Simulation summary

formula; system; functional; remark; result
unsupported (111) nanosheet comprising 5 cationic layers of orthorhombic Pbcn-HfO2; -3% biaxially strained bare slab, indexed to a 4.9 × 5.7 × 5.2 Å cell; r²SCAN+rVV10; "not checked against measurements; the film left that phase as it relaxed, and what it became depends on the search"; "layer-averaged bond length for cation layer 1 (layer 1 outermost, both faces averaged) 2.093 angstrom; layer-averaged bond length for cation layer 2 (layer 1 outermost, both faces averaged) 2.110 angstrom; layer-averaged bond length for cation layer 3 (layer 1 outermost, both faces averaged) 2.109 angstrom"
(111)-cut slab of cubic ZrO2 (P-43m) with 5 cationic layers and vacuum on both sides; H2O coverage of 4 per 45 Å² on each side; r²SCAN+rVV10; "not checked against measurements; the film left that phase as it relaxed, and what it became depends on the search; some molecules are loosely bound and turn easily; sensitive to the arrangement of H"; "average bond length in cation layer 1 from the surface with the higher vacuum level 2.127 angstrom; average bond length in cation layer 2 from the surface with the higher vacuum level 2.136 angstrom; average bond length in cation layer 3 from the surface with the higher vacuum level 2.148 angstrom; average bond length in cation layer 4 from the surface with the higher vacuum level 2.150 angstrom; average bond length in cation layer 5 from the surface with the higher vacuum level 2.131 angstrom"
a free-standing (10-10) film of 4 cation layers cut from wurtzite (P63mc) GaN; bare; r²SCAN+rVV10; not checked against measurements; "layer-averaged bond length for cation layer 1 (layer 1 outermost, both faces averaged) 1.901 angstrom; layer-averaged bond length for cation layer 2 (layer 1 outermost, both faces averaged) 1.949 angstrom"
freestanding Hf0.5Zr0.5O2 membrane with (110) faces and 8 cation layers, derived from the monoclinic P21/c polymorph; alternating Hf and Zr planes, bare surfaces; r²SCAN+rVV10; not checked against measurements; "average bond length in cation layer 1 from the surface with the higher vacuum level 2.070 angstrom; average bond length in cation layer 2 from the surface with the higher vacuum level 2.129 angstrom; average bond length in cation layer 3 from the surface with the higher vacuum level 2.125 angstrom; average bond length in cation layer 4 from the surface with the higher vacuum level 2.131 angstrom; average bond length in cation layer 5 from the surface with the higher vacuum level 2.131 angstrom; average bond length in cation layer 6 from the surface with the higher vacuum level 2.125 angstrom"
6-cation-layer brookite TiO2(001) slab in vacuum; reference cell for hkl: 9.2 × 5.4 × 5.1 Å, adsorbate loading per face: 5 HF per 50 Å²; r²SCAN+rVV10; not checked against measurements; "layer-averaged bond length for cation layer 1 (layer 1 outermost, both faces averaged) 1.908 angstrom; layer-averaged bond length for cation layer 2 (layer 1 outermost, both faces averaged) 1.944 angstrom; layer-averaged bond length for cation layer 3 (layer 1 outermost, both faces averaged) 1.943 angstrom"
free-standing (0001) film of 4 cation layers cut from layered hexagonal (P63/mmc) AlN; orientation given in the axes of a 3.3 × 3.3 × 4.1 Å cell, both faces clean; r²SCAN+rVV10; not checked against measurements; "layer-averaged bond length for cation layer 1 (layer 1 outermost, both faces averaged) 1.922 angstrom; layer-averaged bond length for cation layer 2 (layer 1 outermost, both faces averaged) 1.945 angstrom"
unsupported ultrathin film of rutile-phase SnO2 (P42/mnm) consisting of 6 cation planes parallel to (101); 1 × (O → 2 F) per face per cell, cell area 27 Å²; r²SCAN+rVV10; not checked against measurements; "layer-averaged bond length for cation layer 1 (layer 1 outermost, both faces averaged) 2.021 angstrom; layer-averaged bond length for cation layer 2 (layer 1 outermost, both faces averaged) 2.062 angstrom; layer-averaged bond length for cation layer 3 (layer 1 outermost, both faces averaged) 2.061 angstrom"
a free-standing (10-10) film of 6 cation layers cut from wurtzite (P63mc) ZnO; 2×1 cell, with 2 H2O taken up on each face per 34 Å² cell; r²SCAN+rVV10; not checked against measurements; "layer-averaged bond length for cation layer 1 (layer 1 outermost, both faces averaged) 1.973 angstrom; layer-averaged bond length for cation layer 2 (layer 1 outermost, both faces averaged) 1.970 angstrom; layer-averaged bond length for cation layer 3 (layer 1 outermost, both faces averaged) 1.970 angstrom"
free-standing rs-MgO(210) (bulk space group Fm-3m, thickness of 26 cation layers); no adsorbates; r²SCAN+rVV10; not checked against measurements; "layer-averaged bond length for cation layer 1 (layer 1 outermost, both faces averaged) 2.033 angstrom; layer-averaged bond length for cation layer 2 (layer 1 outermost, both faces averaged) 2.044 angstrom; layer-averaged bond length for cation layer 3 (layer 1 outermost, both faces averaged) 2.093 angstrom; layer-averaged bond length for cation layer 4 (layer 1 outermost, both faces averaged) 2.089 angstrom; layer-averaged bond length for cation layer 5 (layer 1 outermost, both faces averaged) 2.102 angstrom; layer-averaged bond length for cation layer 6 (layer 1 outermost, both faces averaged) 2.087 angstrom"
free-standing α-Al2O3(01-12) slab (corundum, R-3c) with 8 cation layers; orientation given in the axes of a 4.8 × 4.8 × 13.0 Å cell, both faces clean; r²SCAN+rVV10; not checked against measurements; "layer-averaged bond length for cation layer 1 (layer 1 outermost, both faces averaged) 1.852 angstrom; layer-averaged bond length for cation layer 2 (layer 1 outermost, both faces averaged) 1.910 angstrom; layer-averaged bond length for cation layer 3 (layer 1 outermost, both faces averaged) 1.891 angstrom; layer-averaged bond length for cation layer 4 (layer 1 outermost, both faces averaged) 1.899 angstrom"
free-standing α-Ga2O3(11-20) slab (corundum, R-3c) with 5 cation layers; orientation given in the axes of a 5.0 × 5.0 × 13.4 Å cell, both faces clean; r²SCAN+rVV10; not checked against measurements; "layer-averaged bond length for cation layer 1 (layer 1 outermost, both faces averaged) 1.930 angstrom; layer-averaged bond length for cation layer 2 (layer 1 outermost, both faces averaged) 1.966 angstrom; layer-averaged bond length for cation layer 3 (layer 1 outermost, both faces averaged) 1.987 angstrom"